Simulation summary

Calculations on Gd:Hf$_{0.5}$Zr$_{0.5}$O$_2$ in the antipolar Pbca phase, 12.5 cation% Gd, with compensating V_O on 3.12% of O sites (epitaxial constraint: polar phase (001), biaxial strain +2%, orientation of lowest energy for this phase, 1 SQS, Hf$_{14}$Zr$_{14}$Gd$_4$O$_{62}$) with r2SCAN+rVV10 yield a Gd effective coordination number of 6.7, an average first-shell bond length of Gd of 2.329 angstrom, a Hf effective coordination number of 6.6, an average first-shell bond length of Hf of 2.136 angstrom, a Zr effective coordination number of 6.5 and an average first-shell bond length of Zr of 2.153 angstrom.
Calculations on antipolar orthorhombic (Pbca) Hf0.5Zr0.5O2 with Gd on 6.25% of the cation sites and compensating vacancies on 1.56% of the O sites (clamped to the polar phase's (001) plane at +2% biaxial strain, in its own lowest orientation, one quasi-random Hf15Zr15Gd2O63 cell) with r2SCAN+rVV10 yield a Gd effective coordination number of 6.4, an average first-shell bond length of Gd of 2.304 angstrom, a Hf effective coordination number of 6.8, an average first-shell bond length of Hf of 2.146 angstrom, a Zr effective coordination number of 6.6 and an average first-shell bond length of Zr of 2.158 angstrom.